According to r²SCAN, YNaP2S6 (P-1) has a Fröhlich coupling constant α for electrons of 2.58, an e⁻ polaron binding energy of 70 meV, an electron polaron mass of 1.9 mₑ and an effective LO phonon energy ħω_LO of 26 meV. According to r²SCAN, Al2Rb2Si3O10 (Fdd2) has a Fröhlich coupling constant α for electrons of 5.17, an e⁻ polaron binding energy of 177 meV, an electron polaron mass of 2.0 mₑ, a hole Fröhlich parameter α_h of 13.9 and an effective LO phonon energy ħω_LO of 32 meV.